formula & space group & system & theory & remark & result \\
\hline
bare (0001)-oriented cobalt surface & - & C atom (bonded to H, 2 C and Ru; one of 5 alike) of intact adsorbed RuCp2, surface concentration Γ = 1.19 nm⁻² & r2SCAN on r2SCAN+rVV10 geometries & partly dissociated, with a bond stretched by over 18%; at best metastable, as a reacted form is lower & ground-state Bader charge of C -0.14 e; Bader charge of C with the core hole (hole charge included) -1.25 e; extra electrons in the adsorbate's Bader volumes with the core hole relative to the ground state (overestimate of charge transfer) 0.86; highest minus lowest initial-state C 1s core-level shift (CLS) among like atoms 0.10 eV \\
reaction AlH(Cp)* → AlH* + (Cp)* on Al-terminated D023-ZrAl3(110) & - & - & harmonic transition-state theory on r2SCAN+rVV10//rev-vdW-DF2 & the same calculation in rev-vdW-DF2 missed its lab check on barriers & log10(k_f/s⁻¹) at 200 °C 7.3; log10(k_f/s⁻¹) at 300 °C 8.3; log10(k_f/s⁻¹) at 400 °C 8.9; common logarithm of the rate constant of the back reaction in s⁻¹ per site, at 300 °C and unit coverages 9.4 \\
monoclinic HfO2 & P21/c & Sn on Hf's site next to Ti on Hf's site, charge -1, spin 1/2, about C1 symmetry, nucleus: O with 1 Hf at 2.01 Å, 1 Ti at 2.04 Å and 1 Sn at 2.08 Å, 2.04 Å from the atom with the most spin & r2SCAN on HSE06 geometries & - & ¹⁷O quadrupolar coupling constant C_Q 1.73 MHz; spin density integrated over the atom's Voronoi cell 0.013 electrons \\
Si & - & Cr-In pair (Crᵢ–In_Si), charge +1, spin 2, about Cs symmetry, nucleus: Si with 4 Si at 2.33 to 2.36 Å, 4.89 Å from the atom with the most spin & r2SCAN on HSE06 geometries & - & spin density integrated over the atom's Voronoi cell 0.021 electrons \\
α-cristobalite SiO2(101) with 4.9 single silanols per nm² & - & Ge atom (in C6H18Cl2GeSbSi2; bonded to 2 Cl and Sb, and to O of the surface) of the adsorbed product of the step O-GeCl3* + Sb(SiMe3)3 → O-GeCl2(Sb(SiMe3)2)* + SiMe3Cl (earlier: GeCl4 binds at O-H and loses Cl as HCl), coverage 0.61 per nm² & r2SCAN ΔSCF on r2SCAN+rVV10 geometries & not checked against measurements; a 3p hole stands in for the 3d one; the product may have lower forms & initial-state part of BE(Ge 3d5/2) − BE(3d5/2 of Ge bonded to 4 Cl in GeCl₄ gas) -0.90 eV \\
cubic diamond (C) & - & Ag on a lattice site (Ag_C), charge +1, spin 1, about C3v symmetry, nucleus: C with 3 C at 1.48 to 1.51 Å and 1 Ag at 1.89 Å, with the most spin, mean of 3 alike & r2SCAN on HSE06 geometries & - & spin density integrated over the atom's Voronoi cell 0.392 electrons \\
sapphire (Al₂O₃) & - & Y-C pair (Y_Al–C_Al), charge -1, atom: O with 1 C at 1.47 Å, 2 Al at 1.91 to 2.10 Å and 1 Y at 2.24 Å, 1.5 Å from the defect & PBEsol ΔSCF on r2SCAN geometries & such values missed their lab check & O 1s binding energy shift with respect to the pristine bulk 0.57 eV \\
Re adatom on W(100) & - & - & r2SCAN+rVV10 & the slab's magnetism may be an artefact & shortest distance to an W atom at the transition state of the lowest-barrier hop 2.38 Å; h_TS of the easiest hop (zero at the clean surface's outermost atom) 1.89 Å; net atomic charge from Bader analysis at the saddle of the easiest hop -0.47 e; magnitude of the adatom's Hirshfeld magnetic moment (spin only) at the easiest hop's transition state 1.40 μ_B \\
a Si dangling bond (backed by three C) near the interface of SiO2 on the polar faces of 4H-SiC & - & 0.8 Å into the 4H-SiC from interface 1, the Si face, (0001), of 4H-SiC against SiO2, total charge +1, reaction: Si-H → H in one of that atom's back bonds & HISS & one path at one site in one model; the same calculation in HSE06 missed its lab check & backward barrier 0.14 eV \\
unsupported 8-cation-layer Hf₀.₅Zr₀.₅O₂ (011) slab cleaved from the monoclinic P21/c phase & - & ordered in alternate Hf and Zr planes, surface peroxide formed by adding 3 O per face to a 38 Å² cell & r2SCAN+rVV10 & not checked against measurements & effective coordination number (ECoN) of cation layer 1 from the higher-vacuum-level surface 7.2; effective coordination number (ECoN) of cation layer 2 from the higher-vacuum-level surface 6.7; effective coordination number (ECoN) of cation layer 3 from the higher-vacuum-level surface 6.8; effective coordination number (ECoN) of cation layer 4 from the higher-vacuum-level surface 6.7; effective coordination number (ECoN) of cation layer 5 from the higher-vacuum-level surface 6.7; effective coordination number (ECoN) of cation layer 6 from the higher-vacuum-level surface 6.8 \\
hexagonal La2O3 & P-3m1 & Si on La's site next to interstitial H, charge +1, spin 1/2, about C1 symmetry, nucleus: La with 7 O at 2.34 to 2.80 Å, 3.85 Å from the atom with the most spin & r2SCAN on HSE06 geometries & hardly checked against measurements for such a metal; this charge is never the stable one; probably depends on the cell's size; the orbital term is left out, and may be large; the isotropic part lacks core polarization & isotropic hyperfine constant a_iso of ¹³⁹La 22.0 MHz; anisotropic ¹³⁹La hyperfine coupling constant b (A∥ = a + 2b) -0.38 MHz \\
reaction Al(CH3CH(CH2)CH3)3* → Al(CH3CH(CH2)CH3)2* + CH3CH(CH2)CH3* on Al-terminated RuAl(100) precovered with 6.2 CO per nm² & - & A = 1.61 nm² & harmonic transition-state theory on optB88-vdW//rev-vdW-DF2 & the same calculation in rev-vdW-DF2 missed its lab check on clean surfaces' barriers; the barrier may be far too high, as the path may not begin at the reactant's lowest pose; the layer rearranges into a higher form than its reference, and a lower one may exist; any barrier to entering the layer is left out; only an estimate, as no saddle converged; may be too fast, as any rise to the separated fragments isn't counted & common logarithm of the reaction probability per surface collision from the gas phase at 300 °C, layer blocking not included -2.9 \\
Ru₃₅Nb₆₅ with an amorphous structure & - & static configuration from a melt quench & LDA + Kubo-Greenwood on PBEsol geometries & the same calculation in r2SCAN missed its lab check on glasses; not fully relaxed; a learned potential made the glass & residual resistivity 104 μΩ·cm \\
amorphous CaMgSi₂O₆ network & - & one H2O molecule, at the limiting aperture of a single model cell, centered 1.51 Å from the closest atom of the undeformed glass, with a nearest contact of 1.24 Å from diffusant H to network O & PBE0-D3(BJ) on r2SCAN+rVV10 geometries & not checked against measurements; a learned potential made the glass; bonds of the glass change; for the intact gas, which may also react with the glass; the gas reacts beyond the saddle; a lower path may be missing & overall permeation barrier along the optimal minimum-energy path (MEP) through the glass, referenced to the isolated gas species 0.71 eV; diffusion barrier (highest point on the lowest-barrier path through the glass, relative to the lowest-energy site) 1.88 eV \\
Zn-substituted Pbca Hf₀.₅Zr₀.₅O₂ (antipolar orthorhombic), Zn/(all cations) = 3.12%, compensating O vacancy site fraction = 1.56% & - & epitaxial constraint: polar phase (001), biaxial strain 0%, orientation of lowest energy for this phase, 1 SQS, Zr₁₆Hf₁₅ZnO₆₃ & HSE06 on r2SCAN+rVV10 geometries & not checked against measurements & shift of the highest occupied level from its position in the polar Pca2_1 film, using anion alignment -0.10 eV; conduction-band offset relative to the polar Pca21 film (anion-aligned) 0.05 eV \\
amorphous multicomponent oxide with In, Ga and Zn cations in a mole ratio of 1:3:6 & - & Ga atom (bonded to 5 O at 1.90 to 1.98 Å), defect-free quenched configuration #6 & LAK on r2SCAN geometries & such values missed their lab check; a learned potential made the glass & nuclear quadrupole coupling constant C_Q of ⁷¹Ga 7.5 MHz \\
Si₂Cl₆ decomposition (Si₂Cl₆* → 2 SiCl₃*) on Si-terminated (111) C54-TiSi₂ predosed with 8.8 CH₃ per nm² & - & A = 1.36 nm² & rev-vdW-DF2 & this method missed its lab check on clean surfaces' barriers; the surface itself rearranges; the layer rearranges into a higher form than its reference, and a lower one may exist; may include a further rebuilding of the surface; only an estimate, as no saddle converged & forward barrier E_a,fwd, referenced to the adsorbed reactant 4.34 eV; apparent activation energy relative to the gas-phase reactant 3.92 eV \\
monoclinic Ga₂O₃ & - & H-Li pair (Hᵢ–Li_Ga), charge +1, spin 1, on the Ga site with 4 O at a mean 1.84 Å, about Cs symmetry, nucleus: Ga with 4 O at 1.82 to 1.85 Å, 3.25 Å from the atom with the most spin & r2SCAN on HSE06 geometries & - & nuclear quadrupole coupling constant (NQCC) of gallium-69 -18.2 MHz; spin density integrated over the atom's Voronoi cell -0.004 electrons \\
TiO₂:Bi,F (rutile, 1 Bi_Ti + 1 F_O in 16 f.u.) & - & lowest-energy ordering among those sampled, stress-free, SG Fmm2, parent rutile axes with a ≤ b, single domain at 0 K under clamped (fixed-strain) conditions & LDA & the same calculation in r2SCAN+rVV10 missed its lab check; the rutile cell can't hold a distortion that may lower it; a very soft mode makes the permittivity uncertain along one axis; functionals disagree on whether it's polar; the cell is polar, so this may be a frozen ferroelectric's response; undoped rutile TiO2 comes out much too soft & min. principal dielectric constant (static) 47.9; middle eigenvalue of the static dielectric tensor 253; static relative permittivity ε_r (maximum principal value) 670 \\
argutite (GeO₂) & - & N in an interstitial position (Nᵢ), chemical potentials referenced to the elemental phases & HSE06 & a lower state may be missing; not checked against measurements & defect formation energy at the valence band maximum (q = +3) 1.37 eV \\
the reaction Ru(C6H6)(tmm)* → Ru(C6H6)* + tmm* on Ru(0001) precovered with 3.1 tmm per nm² & - & 1.59 nm² cell, tmm: trimethylenemethane & RPBE//rev-vdW-DF2 & only an estimate, as no saddle converged & apparent activation energy relative to the gas-phase reactant 7.77 eV \\
amorphous Ga-Zn mixed oxide with a molar Ga-to-Zn ratio of 2:1 & - & 12 non-hydroxyl O atoms (those within 4 Å of the defect) at interstitial H (charge -1; as a hydroxyl; nearest metals Zn at 2.3 Å, Ga at 2.4 Å, Zn at 2.9 Å, Ga at 2.9 Å and Ga at 3.1 Å) & r2SCAN & not checked against measurements; a learned potential made the glass; metals trap two of the electrons; includes a lasting rearrangement of the glass; without the cell's charged background, about 0.2 eV higher per unit of positive charge & average initial-state O 1s core-level binding energy shift relative to the same atoms in the defect-free structure -0.37 eV \\
p(2×2) asymmetric-dimer reconstruction of clean Ge(100) & - & Hf atom (in C6H18HfN3; bonded to 2 N and 2 H, and to 2 Ge of the surface) of the adsorbed product of the step Hf(NMe2)3* → Hf(NMe2)2* + NMe2* (earlier: Hf(NMe2)4 dissociates at its bond to NMe2), surface concentration Γ = 0.78 nm⁻² & PBEsol ΔSCF on r2SCAN+rVV10 geometries & not checked against measurements; the product may have lower forms; less sure, as electrons probably drifted into a level that the hole pulls down; less sure for a transition metal in a compound & Hf 4f7/2 chemical shift ΔE_B relative to Hf with 4 N nearest neighbours in Hf(NMe2)4 vapour 0.58 eV \\
aqueous HF attack on the In-O bond joining In(OH)₂(H₂O) and OGa(OH)₂(H₂O) in a cluster model of an In/Ga/Zn/Sn oxide like IGZO or ITO & - & 3 additional explicit H₂O, etchant at 1 mol L⁻¹, path starting with binding of the new group at the metal center & ωB97M-V/SMD//B3LYP-D4 & this method missed its lab check; includes the metal's uptake of water; the metal may hold too few waters; forms with a further bridge, which can be much lower, were left out & product-complex free energy at 25 °C, referenced to the free reactants -61.4 kJ/mol \\
defect-free freestanding 1H-WSe₂ monolayer with one C atom on it & - & - & r2SCAN+rVV10 & not checked against measurements & further energy gain over its best ordinary site (at a site where it displaces an atom of the sheet, at coarser settings) 0.50 eV \\
tetragonal (P42/nmc) Hf₀.₅Zr₀.₅O₂:Tb with Tb at a cation-site fraction of 6.25% and compensating V_O at an O-site fraction of 1.56% & - & cell and ions relaxed to zero stress, single Hf₁₅Zr₁₅Tb₂O₆₃ SQS cell & HSE06 & the same calculation in r2SCAN+rVV10 missed its lab check; functionals disagree widely & one third of the trace of the static dielectric tensor at fixed strain 52.0; smallest principal static relative permittivity, strain-clamped 21.1; intermediate principal value of the clamped static dielectric tensor 61.3; largest principal static dielectric constant at fixed strain 73.5 \\
monoclinic ZrO₂ & - & Co atom occupying a Zr lattice site (Co_Zr), charge +1, spin 2, about C1 symmetry, nucleus: O with 1 Co at 2.19 Å and 2 Zr at 2.25 to 2.28 Å, 2.19 Å from the atom with the most spin & r2SCAN on HSE06 geometries & a lower, rearranged state exists; the ground state is unsure & ¹⁷O quadrupolar coupling constant C_Q -13.6 MHz; spin density integrated over the atom's Voronoi cell 0.916 electrons \\
bare (111)-oriented gold surface & - & ordered monolayer of the phosphonic acid C11H25O4P (R-PO(OH)2 → RPO3H* + ½ H2, R = 11-hydroxyundecyl), packing density 4.58 molecules/nm², 1 per supercell & rev-vdW-DF2 & without the herringbone reconstruction & number of gauche defects in the tails 0 per cell; mean molecule–substrate bond count 2 per molecule; mean bonding distance between oxygen in the molecule and gold in the surface 2.27 Å \\
ordered AlSb₀.₇₅As₀.₂₅ & P4̄3m & Cd atom occupying an Al lattice site (Cd_Al), alloy with ordered site occupancies, growth conditions best suited to forming the defect, μ_Cd − μ_Cd(elemental) = 0 eV, μ_Al − μ_Al(elemental) = -0.32 eV & r2SCAN+rVV10 with HSE06 band edges & not checked against measurements & defect formation energy at the valence band maximum (q = -1) 1.18 eV; defect formation energy with E_F halfway between the VBM and CBM 0.47 eV \\
amorphous multicomponent oxide with In, Ga and Zn cations in a mole ratio of 4:1:1 & - & In atom (bonded to 5 O and 1 H; to 6 O without the defect; 2.04 Å from the defect) at an O vacancy holding one H (charge +1; as H on metal; the missing O was bonded to 3 In and 1 Zn; nearest metals In at 2.2 Å, In at 2.3 Å, Zn at 2.5 Å, In at 2.6 Å and Ga at 3.3 Å) & r2SCAN & such values missed their lab check, which had only other elements; a learned potential made the glass & C_Q(¹¹⁵In) 116 MHz; EFG asymmetry parameter η 0.20 \\
amorphous In-Zn mixed oxide with a molar In-to-Zn ratio of 2:1 & - & In atom (bonded to 5 O; 3.99 Å from the defect) at two interstitial H from a split H2 (charge 0; as one H on metal and a hydroxyl; the metals nearest to either H are Zn at 1.7 Å, In at 2.1 Å, In at 2.6 Å, In at 2.8 Å and In at 2.9 Å) & r2SCAN & such values missed their lab check, which had only other elements; a learned potential made the glass & C_Q(¹¹⁵In) -200 MHz; EFG asymmetry parameter η 0.23 \\
bare NiAl(110) & - & ordered monolayer of the carboxylic acid C12H24O2 (R-COOH → RCOO* + ½ H2, R = undecyl), 4.33 molecules per nm², 1 per cell & optB88-vdW on rev-vdW-DF2 geometries & this kind of calculation missed its lab check; such changes were mostly too negative; noisy by about 0.05 eV & coating-induced work function change -1.71 eV \\